Computed values

| formula | case | theory | remark | result |
|---|---|---|---|---|
| decomposition of surface-bound CH<sub>3</sub>OH to surface-bound CH<sub>2</sub>OH and H on Ru(10-15) with 8.9 coadsorbed CO per nm² | 1.35 nm² of surface per periodic cell | rev-vdW-DF2 | this method missed its lab check on clean surfaces' barriers; the barrier may be too high, as the path starts above the reactants' lowest state; the layer rearranges into a higher form than its reference, and a lower one may exist; the search may have missed a lower arrangement of the layer | activation barrier from the adsorbed reactant 0.79 eV; reverse activation barrier from the separately adsorbed products 0.62 eV; energy of the transition state less that on the clean surface, both relative to the gas 0.44 eV |
| the reaction Ir(CH2CHCH2)3* → Ir(CH2CHCH2)2(CH2CHCH)* + H* on Ir(111) precovered with 3.1 CH2CHCH2 per nm² | 1.61 nm² cell | rev-vdW-DF2 | this method missed its lab check on clean surfaces' barriers; the barrier may be far too high, as the path may not begin at the reactant's lowest pose | activation barrier from the adsorbed reactant 0.55 eV |
| Rh(CH<sub>2</sub>CHCH<sub>2</sub>)<sub>3</sub>* dissociation to Rh(CH<sub>2</sub>CHCH<sub>2</sub>)<sub>2</sub>* + CH<sub>2</sub>CHCH<sub>2</sub>* on CH<sub>2</sub>CHCH<sub>2</sub>-precovered Rh(111) (3.2 CH<sub>2</sub>CHCH<sub>2</sub> nm⁻²) | 1.57 nm² of surface per periodic cell | RPBE//rev-vdW-DF2 | only an estimate, as no saddle converged; the reactant is unbound in this method, so this means little | activation barrier from the adsorbed reactant 3.17 eV |
| the reaction MoO2F2* → MoOF2* + O* on Mo(110) precovered with 14.3 Zn per nm² | 1.12 nm² cell | RPBE//rev-vdW-DF2 | the barrier may be too high, as the path starts above the reactants' lowest state | activation barrier from the adsorbed reactant 1.37 eV; energy of the transition state relative to the gas-phase reactant 1.41 eV |